PBEsol gives a Hf-on-Ti substitution in ε-dititanium nitride (space group P4_2/mnm) (Hf doping level: 12.5%) a D(E) averaged from about 0.4 eV below to about 0.4 eV above E_F of 0.500 states/eV per atom.

r²SCAN gives monoclinic Cu2SnTe3 (space group Cm) a unit cell dimension a of 7.480 Å, a unit-cell parameter b of 12.99 Å and a lattice constant c of 4.361 Å.

rMS-RPBEl predicts that neutral Fe on the Co site in tetragonal FeCo2S4 (space group I4_1/amd) (28-site supercell) has a D(E) averaged from about 0.4 eV below to about 0.4 eV above E_F of 0.765 states/eV per atom.

PBEsol predicts that the (100) surface of BeZnS2 (space group Pna21) (6.2 Å film) has a surface energy of 0.54 J/m².